First-principles data

We ran r2SCAN ΔSCF on r2SCAN+rVV10 geometries on an N atom (in a molecule with no bond to the surface; bonded to 2 C and Si) of intact adsorbed SiH2(NEt2)2 on amorphous SiO2 with 4.1 OH per nm² (coverage 0.69 per nm²) (remark: its lab check passed, but had no case like this; one small patch, and a learned potential made the glass; the surface is metastable, as it has a lower form) and found that its core-level N 1s binding energy (from the vacuum level of the adsorbate-free surface, calibrated to one measured line) is 403.51 eV.